Computed values

According to RPBE//r2SCAN+rVV10, the reaction HBr(g) → HBr(surface, split or whole) on initially clean MgO(100) with 2.8 adsorbed HBr molecules per nm² (surface unit cell of 1.41 nm²) (remark: not checked against measurements; a rebuilt layer, which a real surface needn't reach) has an integral reaction energy at this coverage, averaged from zero coverage of -0.83 eV and a mean ΔE_rxn from 0.7 nm⁻² up to this coverage of -0.79 eV.

At the ωB97M-V//ωB97X-D3(BJ) level, the gas-phase dissociation ZnCl(Me-amd)⁺ → Zn(Me-amd) + Cl⁺ (Me-amd: N,N'-dimethylacetamidinato) (remark: not checked against measurements) shows a dissociation energy D_0 of 9.86 eV.